Calculated properties

Compound & Space group & Case & Theory & Remark & Result \\
\hline
amorphous InGaZnO$_4$ with 6.9 OH/nm² & - & band of the Si-O stretch of O bonded to Ga and Si (mixed with the Si-O stretch of OH bonded to Si; one mode per cell) at the reacting site after the step O-Si(SiCl3)Cl2* + H2O → O-Si(SiCl3)Cl(OH)* + HCl (earlier: Si2Cl6 binds at O-H and loses Cl as HCl; SiCl3 = trichlorosilyl), 1.2 nm² cell & rev-vdW-DF2 & not checked against measurements; one small patch, and a learned potential made the glass; the product may have lower forms & IR intensity per cell from the dynamic dipole normal to the surface 46 km/mol \\
interstitial F atom in the vicinity of the a-Al$_2$O$_3$/a-InGaZn$_4$O$_7$ interface & - & 7.0 Å into the amorphous InGaZn4O7 from interface 1, bonded to 1 In + 1 Zn at charge +1, bonded to 1 In + 1 Zn at charge -1 & r2SCAN meta-GGA & one site in one model; shallow levels aren't counted; a charge that is stable in HSE06 wasn't tried in r2SCAN & equilibrium charge state over the entire bandgap of amorphous InGaZn$_4$O$_7$ -1 e \\
gaseous MoH(CO)5 & - & name: pentacarbonylhydridomolybdenum & G0W0@ωB97X-D3(BJ)//ωB97X-D3(BJ) & not checked against measurements & binding energy of occupied level 7 counted down from the HOMO, degenerate levels counted once 14.0 eV; binding energy of occupied level 8 counted down from the HOMO, degenerate levels counted once 14.3 eV; binding energy of occupied level 9 counted down from the HOMO, degenerate levels counted once 15.2 eV; binding energy of occupied level 10 counted down from the HOMO, degenerate levels counted once 15.8 eV; binding energy of occupied level 11 counted down from the HOMO, degenerate levels counted once 16.2 eV; binding energy of occupied level 12 counted down from the HOMO, degenerate levels counted once 16.5 eV \\
zircon (ZrSiO$_4$) & - & complex formed by the O vacancy and a H interstitial, charge -3, C1 symmetry, local vibrational mode: the highest of 3, mainly a stretch of Zr-H & r2SCAN meta-GGA & - & ω$_{harm}$ 1656 cm⁻¹; ω$_{harm}$ (defect H → D) 1181 cm⁻¹ \\
a-InGaZnO (In:Ga:Zn = 1:4:1) & - & Ga atom (bonded to 6 O; 3.98 Å from the defect) at an O vacancy (charge +2; the missing O was bonded to 3 Ga; nearest metals Ga at 2.4 Å, Ga at 2.8 Å, Ga at 2.9 Å, Ga at 3.2 Å and Ga at 3.3 Å) & HSE06 on r2SCAN geometries & such values missed their lab check; a learned potential made the glass; includes a lasting rearrangement of the glass & quadrupole interaction constant C_Q of the ⁷¹Ga nucleus -22.2 MHz \\
product-side complex on the gas-phase ligand-exchange pathway from Ta(CH$_3$O)$_5$ + Al(CH$_3$)$_3$ to Ta(CH$_3$O)$_4$(CH$_3$) + Al(CH$_3$O)(CH$_3$)$_2$ & - & singlet & r2SCAN-D4//ωB97X-D3(BJ) & not checked against measurements & enthalpy at 298 K with respect to the infinitely separated reactants -181.6 kJ/mol \\
OH/H$_2$O (3:1) on GaN(0001), one ligand per top Ga atom & - & recoil ejection of Ga(OH) from the surface, kick along the outward normal to the group Ga(OH) as a whole, which has 3 Ga-N bonds to the surface and whose Ga lies 2.34 Å below the highest atom, 1.05 nm² cell at 0 K, one trajectory after a recoil of 11.01 eV & r2SCAN molecular dynamics & - & sum of the sphere-projected local magnetic moments on the Ga(OH) at 11.8 fs 0.00 μB; sum of the sphere-projected local magnetic moments on the Ga(OH) at 22.3 fs 0.00 μB; sum of the sphere-projected local magnetic moments on the Ga(OH) at 37.3 fs 0.00 μB; sum of the sphere-projected local magnetic moments on the Ga(OH) at 56.8 fs 0.20 μB; sum of the sphere-projected local magnetic moments on the Ga(OH) at 82.3 fs 0.25 μB; sum of the sphere-projected local magnetic moments on the Ga(OH) at 112.3 fs 0.27 μB \\
amorphous In-Zn oxide (In:Zn = 5:1) & - & O atom (bonded to 3 In and 1 Zn; 2.86 Å from the defect) at interstitial H (charge -1; as H on metal; nearest metals Zn at 1.7 Å, In at 1.9 Å, In at 2.3 Å, In at 3.1 Å and In at 3.4 Å) & r2SCAN meta-GGA & not checked against measurements; a learned potential made the glass; usually not the lowest form at this charge; without the cell's charged background, about 0.2 eV higher per unit of positive charge; with the core hole its sign may differ & O 1s BE shift (initial state only) vs. mean O BE of the defect-free film 0.04 eV; change in the atom's initial-state O 1s binding energy on introducing the defect -0.08 eV \\
AlAs & - & Al on the As site, net spin 0 μB at charge +4 and 1 μB at charge +3 & DD-r2SCAN & one charge is never the lowest (negative U) & configuration-coordinate difference ΔQ between the q = +4 and q = +3 equilibrium geometries 3.39 amu^½ Å; maximum atomic displacement between charge states +4 and +3 0.44 angstrom \\
vacant O site near the interface of orthorhombic-phase HfO$_2$(100) on amorphous SiO$_2$ & - & 1.9 Å into the amorphous SiO2 from interface 1, total charge 0, reaction: Si-Si + H2 → Si-H + H-Si & HISS + transition-state theory with a kT/h prefactor & one path at one site in one model; may include a change elsewhere in the stack; the products have a lower arrangement; not checked against measurements & base-10 logarithm of the reverse rate constant (s⁻¹) including zero-point energy at 125 °C -14.2; base-10 logarithm of the reverse rate constant (s⁻¹) including zero-point energy at 400 °C -2.9 \\
N dangling bond (backed by two Si) with added OH near the interface of Si4O5N2 on Si(001) & - & 4.5 Å into the amorphous Si4O5N2 from interface 2 & HSE06 hybrid DFT & one site in one model; the site was built around H, so may be tight; a lower structure may be missing; not checked against measurements & energy of the passivation reaction with O$_2$ and H$_2$ molecules as atom reservoirs, Fermi level at the mid-gap of Si, exothermic < 0 -1.53 eV; ΔE$_{pass}$ (from H$_2$O, 1/2 H$_2$ released, E$_F$ at Si midgap, negative if exothermic) 1.08 eV \\
aqueous cleavage of the Ga-O bond of Ga(OH)2(H2O)-OIn(OH)2(H2O) (a cluster model of an oxide of In, Ga, Zn or Sn, such as IGZO or ITO) by HF2⁻ & - & 3 further explicit waters, etchant at 1 mol/L, a path on which the metal first binds the new group & LC-ωPBE-D3(BJ)/SMD//B3LYP-D4 & this method missed its lab check; the change with temperature is unreliable; rough, as its top isn't a saddle; the metal has fewer neighbors than in many solids, so may react far more easily than its film; the metal may hold too few waters; ωB97M-V's barriers on metals are below measured ones; forms with a further bridge, which can be much lower, were left out & decadic logarithm of the Eyring–Polanyi rate per bond in s⁻¹ at 80 °C with etchant at 1 mol dm⁻³ 8.5 \\
clean Ta(110) & - & As atom (bonded to 4 Ta of the surface) of reacted AsH3 (split into As (on Ta) and 3 × H (on Ta)), coverage 0.81 per nm² & r2SCAN+rVV10 & other products may be lower & minimum adsorbate–substrate bond length d(As–Ta) 2.53 angstrom; longest As–Ta(surf) bond length 2.92 angstrom; Δz above the uppermost heavy atom of the adsorbate-free surface 1.8 angstrom \\
α-quartz SiO$_2$ & P3$_2$21, no. 154 & complex formed by a C substitutional on O and a Li interstitial, charge 0, spin 1/2, about C1 symmetry, nucleus: Si with 3 O at 1.61 to 1.63 Å and 1 C at 1.83 Å, 1.83 Å from the atom with the most spin & HSE06 hybrid DFT & - & Voronoi spin population of the atom 0.017 electrons; PAW-sphere s spin population of the atom -0.005 electrons; p-projected spin magnetization within the atom's PAW sphere -0.004 electrons; d-projected spin magnetization within the atom's PAW sphere 0.007 electrons \\
diffusion of Hf along the Cu(111)–TaN(0001) coincidence boundary, with Ta-terminated WC-type TaN & - & matched at 4:3 surface cells, rotated by 30°, TaN strained by -0.6% and -0.6% & GGA-PBEsol & the same calculation in r2SCAN missed its lab check; an idealized interface & segregation energy, E$_{seg}$, with respect to the most stable bulk site in Cu (negative for attraction) -0.10 eV \\
ordered Hf$_{0.5}$Zr$_{0.5}$O$_2$ & Pc, no. 7 & complex formed by a C substitutional on O and a Ti substitutional on Hf, an ordered alloy, in its lowest form at each charge & r2SCAN meta-GGA & not checked against measurements & relaxation volume in charge state -2 with the Fermi level at the valence band maximum 4.3 Å3; ΔV$_{rel}$ (q = -2, E$_F$ = E$_C$) 0.1 Å3; ∂E^f/∂ε$_{biax}$, (001) plane, tensile ε > 0, q = -2, E$_F$ = VBM -42 meV/%; dE^f/dε under [100] uniaxial tension, charge state -2, E$_F$ = E$_V$ 25 meV/% \\
Zr-N cleavage by aqueous HF$_2$⁻ etchant on surface-oxidized Zr nitride (surface cluster model ZrF$_3$-NHZr(OH)$_3$) & - & 3 further explicit waters, etchant at 1 mol/L, a path on which the metal first binds the new group & LC-ωPBE-D3(BJ)/SMD//B3LYP-D4 & this method missed its lab check; the change with temperature is unreliable; the metal has fewer neighbors than in many solids, so may react far more easily than its film; the metal may hold too few waters; ωB97M-V's barriers on metals are below measured ones; forms with a further bridge, which can be much lower, were left out & decadic logarithm of the Eyring–Polanyi rate per bond in s⁻¹ at 80 °C with etchant at 1 mol dm⁻³ 3.2 \\
the gas-phase dissociative electron attachment e⁻ + P(SiMe3)Cl2 → PCl2⁻ + SiMe3 & - & - & CCSD(T)//ωB97X-D3(BJ) & not checked against measurements & thermodynamic threshold energy at 0 K 1.30 eV \\
α-Al$_2$O$_3$(0001) surface without adsorbates & - & gain peak (mostly the C-H stretch of CH3 bonded to Si) in the infrared difference spectrum (after less before, reacting groups only, field normal to the surface, 20 cm-1 line width) of the step SiMe3Cl → SiMe3* + Cl*, 1.4 nm² cell & r2SCAN+rVV10 & such values missed their lab check in r2SCAN+rVV10; other bonds also changed, which the equation doesn't show; the product may have lower forms & harmonic vibrational wavenumber ν̃ 2844 cm⁻¹ \\
hydroxylated ($\bar{1}$11) face of monoclinic-phase ZrO$_2$ bearing 4.5 bridging OH groups per square nanometer & - & surface Zr atom (bonded to 6 O, and to O of the adsorbate; 1.3 Å below the adsorbate-free surface's top heavy atom) beside reacted SOCl2 (split into OS (on O and Zr), HCl (with H from the slab, on Zr) and Cl (on Zr)), coverage 0.75 per nm² & PBEsol ΔSCF on r2SCAN+rVV10 geometries & its lab check passed, but had no case like this; its calibration, in a metal, may not carry over; other products may be lower; less sure for a transition metal in a compound & E$_B$(Zr 3d5/2) (adsorbate-free surface E$_{vac}$ = 0, calibrated to one experimental line) 186.11 eV \\
thermal ALD of Ti5Si3 on Si/Ti-terminated Ti5Si3(0001) from TiCpCl3, then SiH4, then H2 & - & doses: 10 Pa for 2 s then 100 Pa for 10 s then 100 Pa for 10 s, with 5 s purges & a mean-field microkinetic model on rev-vdW-DF2 (worse than guessing on published processes) & this model missed its lab check; the model has no sink for the precursor's carbon, so any that stays limits growth; no growth of Ti5Si3; that may be false, as this functional puts deposition too far uphill; not yet steady & net Si deposition per ALD cycle at 200 °C 0.029 atoms/nm²; net Ti deposition per ALD cycle at 200 °C 0.014 atoms/nm² \\
clean Co(0001) & - & etch step CF4(g) → CF3 (near the surface, with no covalent bond to it) + F (on 3 Co) (CF4 breaking its C-F bond), 0.84 nm² cell & r2SCAN+rVV10 & - & Bader charge of the reacting C atom in the activated complex 2.25 e; Bader charge of the reacting F atom in the activated complex -0.67 e \\
a-Al$_3$O$_3$N & - & one Ne atom & transition-state theory on PBE0-D3(BJ) on r2SCAN+rVV10 geometries & not checked against measurements; a learned potential made the glass; uncertain by an order of magnitude or more; a real film may be far more permeable; in some cells the top is approximate, as no saddle converged, or what the saddle joins is unconfirmed, or the barrier is only a lower bound for its path & median log10 gas permeability over 5 cells (mol·m⁻¹·s⁻¹·Pa⁻¹, dilute limit, 25 °C) -66.6; median log10 gas permeability over 5 cells (mol·m⁻¹·s⁻¹·Pa⁻¹, dilute limit, 200 °C) -47.1; median log10 gas permeability over 5 cells (mol·m⁻¹·s⁻¹·Pa⁻¹, dilute limit, 400 °C) -37.2 \\
diffusion of the O interstitial or interstitialcy in bulk WC-type TaN & - & - & r2SCAN meta-GGA & not checked against measurements & energy barrier for migration 4.25 eV \\
Si & - & complex formed by Zn on a lattice site and a Cr interstitial, charge -1, spin 5/2, about C3v symmetry, nucleus: Si with 3 Si at 2.34 to 2.38 Å, 1 Zn at 2.45 Å and 1 Cr at 2.68 Å, 2.68 Å from the atom with the most spin, mean of 3 alike & DD-PBE0 on HSE06 geometries & rough, as it's sensitive to the k-mesh; the isotropic part lacks core polarization & Si-29 contact hyperfine constant 4.34 MHz; anisotropic HF interaction constant b for ²⁹Si (defined by A∥ = a + 2b) -1.79 MHz \\
bare (110) face of GaAs & - & C atom (in C6H14N; bonded to 3 H and C; one of 4 alike) of the adsorbed product of the step SiH3(NiPr2) → SiH3* + NiPr2*, coverage 0.74 per nm² & r2SCAN ΔSCF on r2SCAN+rVV10 geometries & not checked against measurements; the product may have lower forms & C 1s binding energy shift relative to C bonded to 3 H and C in gas-phase SiH$_3$(NiPr$_2$) -1.32 eV; initial-state contribution to the C 1s core-level shift relative to C bonded to 3 H and C in gas-phase SiH$_3$(NiPr$_2$) 0.14 eV; C 1s BE shift due to final-state effects (ref. C bound to 3 H and C in SiH$_3$(NiPr$_2$) vapour) -1.46 eV \\
MgO & - & Au substitutional on Mg, net spin 1 μB at charge 0 and 0 μB at charge -1 & DD-r2SCAN & such values missed their lab check & PL FWHM (0 K, electron capture, initial charge 0) 0.76 eV; emission bandwidth at 0 K for hole capture by a center of charge -1 0.69 eV \\
hydroxylated (001) face of monoclinic-phase HfO$_2$ with bridge-bonded OH at an areal density of 7.6 nm⁻² & - & band of the antisymmetric Hf-O stretch of O bonded to three Hf (mixed with the symmetric Hf-O stretch of OH bonded to two Hf; the 3rd highest in wavenumber of 3 such; one mode per cell) at the reacting site after the step O-H* + HfCl4 → O-HfCl3* + HCl, 1.1 nm² cell & GGA-PBEsol & the product may have lower forms & average length of the stretching bonds 2.090 angstrom \\
amorphous Ga-Zn oxide (Ga:Zn = 2:1) & - & O atom (bonded to 3 Ga; 2.97 Å from the defect) at an O vacancy (charge +2; the missing O was bonded to 2 Ga and 1 Zn; nearest metals Ga at 1.8 Å, Zn at 2.3 Å, Ga at 2.4 Å, Ga at 3.1 Å and Ga at 3.1 Å) & r2SCAN meta-GGA & such values missed their lab check; a learned potential made the glass & C_Q(¹⁷O) 5.63 MHz; electric field gradient asymmetry parameter 0.08 \\
amorphous ternary oxide containing indium and zinc in a mole ratio of 1 to 5 & - & O atom (bonded to 2 In and 2 Zn; 2.99 Å from the defect) at interstitial H (charge -1; as H on metal; nearest metals In at 1.8 Å, Zn at 2.7 Å, In at 2.8 Å, Zn at 2.9 Å and Zn at 2.9 Å) & r2SCAN meta-GGA & such values missed their lab check; a learned potential made the glass; usually not the lowest form at this charge; includes a lasting rearrangement of the glass & C_Q(¹⁷O) 2.37 MHz; electric field gradient asymmetry parameter 0.42 \\
a-InGaZnO (In:Ga:Zn = 1:2:1) & - & Ga atom (neighbours O at 1.91, 1.92, 1.94 and 2.02 Å; H at 1.60 Å; nearest metal Ga at 2.93 Å; 1.6 Å from the defect) at an O vacancy holding one H (charge -1; as H on metal; the missing O was bonded to 1 In and 2 Ga; nearest metals Ga at 1.7 Å, Ga at 2.1 Å, Ga at 2.5 Å, In at 3.2 Å and In at 3.4 Å) & HSE06 on r2SCAN geometries & such values missed their lab check; a learned potential made the glass; metals trap two of the electrons, and in HSE06 such forms are almost never as stable as charge +1; includes a lasting rearrangement of the glass & quadrupole interaction constant C_Q of the ⁷¹Ga nucleus 8.1 MHz; electric field gradient asymmetry parameter 0.84 \\
splitting of SiH$_3$-Br at the Si-Br bond by F⁻ under aqueous conditions & - & 3 further explicit waters, etchant at 1 mol/L, associative path & ωB97M-V/SMD//B3LYP-D4 & this method missed its lab check; no saddle was found, so a constrained structure stands in for it & TS2 electronic energy (Si-Br bond breaks, vs. free reactants) -95.8 kJ/mol \\